1. gas-phase dissociation NiCl2(SMe2)⁺ → NiCl(SMe2) + Cl⁺: ωB97M-V//ωB97X-D3(BJ) (remark: not checked against measurements; the double hybrid and the other functionals disagree; a ground state's spin is unsure; spin-contaminated) dissociation energy (T = 0 K) 6.84 eV
2. the gas-phase dissociation SiH3(hfac)⁻ → SiH3 + hfac⁻, hfac: hexafluoroacetylacetonato: ωB97M-V//ωB97X-D3(BJ) (remark: not checked against measurements) dissociation energy (T = 0 K) 2.21 eV
3. gas-phase dissociation LaCl3(NHMe2)⁺ (in loosely held pieces) → LaCl2(NHMe2)⁺ + Cl: ωB97M-V//ωB97X-D3(BJ) (remark: not checked against measurements) dissociation energy (T = 0 K) 1.83 eV
4. gas-phase dissociation SiHMe(OEt)⁺ → SiHMe⁺ + OEt: ωB97M-V//ωB97X-D3(BJ) (remark: not checked against measurements; a structure keeps a stray imaginary mode) dissociation energy (T = 0 K) 5.67 eV